Computed values

1. Ga<sub>3</sub>PAsSb (P3m1, trigonal), neutral Li interstitial defect (Li<sub>i</sub>), 24-atom cell, from the pure elements: DFT-LDA energy of formation 0.04 eV
2. ordered Ga<sub>0.5</sub>Al<sub>1.5</sub>O<sub>3</sub> (R3, rhombohedral), neutral vacant Al site (VAl) (site 1 of 3), 40-atom cell, from the pure elements: MACE-MPA-0 (machine-learned potential) energy of formation 11.81 eV
3. alpha-Ga<sub>4</sub>GeO<sub>8</sub>, neutral vacant O site (VO) (next to 1 Ga and 2 Ge), 26-atom cell, from the pure elements: DFT-LDA (remark: doubtful: it includes the strain energy of another functional's geometry) energy of formation 4.65 eV
4. YAlO3 (R32), neutral O vacancy (next to 2 Al and 2 Y), 40-atom cell, from the pure elements: r2SCAN meta-GGA energy of formation 6.97 eV
5. HfZrTiN<sub>3</sub> (Imm2, orthorhombic), neutral Ti on the Hf site (TiHf), 30-atom cell, from the pure elements: DFT (PBE) (remark: doubtful) energy of formation 0.07 eV
6. ordered Ge<sub>1.5</sub>Si<sub>1.5</sub>N<sub>4</sub> (P-6, hexagonal), neutral Ge on the Si site (GeSi), 28-atom cell, from the pure elements: PET-OMat-S (machine-learned potential) energy of formation 2.50 eV
7. ordered Si<sub>0.5</sub>Ge<sub>0.25</sub>Sn<sub>0.25</sub> (P3m1, trigonal), neutral H interstitial defect (H<sub>i</sub>), 32-atom cell, from the pure elements: PET-OMAD-S (machine-learned potential) energy of formation 0.73 eV
8. Al<sub>6</sub>P<sub>5</sub>As (Pm, monoclinic), neutral vacant P site (VP) (site 3 of 5), 24-atom cell, from the pure elements: DFT-LDA (remark: doubtful: it includes the strain energy of another functional's geometry) energy of formation 4.07 eV
9. BiSb (R3m, rhombohedral), neutral Sb on the Bi site (SbBi), 32-atom cell, Bi-rich: r2SCAN meta-GGA (remark: doubtful: it includes the strain energy of another functional's geometry) energy of formation -0.02 eV
10. 4H-SiC (P63mc), neutral C vacancy (site 1 of 2), 72-atom cell, Si-rich: DFT (PBEsol) energy of formation 4.14 eV
11. In<sub>3</sub>GaTeSe<sub>3</sub> (P3m1, trigonal), neutral In on the Ga site (InGa), 32-atom cell, from the pure elements: PBEsol+D3(BJ) (remark: doubtful: it includes the strain energy of another functional's geometry) energy of formation 0.10 eV
12. ordered SnS<sub>1.75</sub>Se<sub>0.25</sub> (P1, triclinic), neutral Se on the Sn site (SeSn) (site 4 of 4), 24-atom cell, from the pure elements: DFT-LDA energy of formation 1.72 eV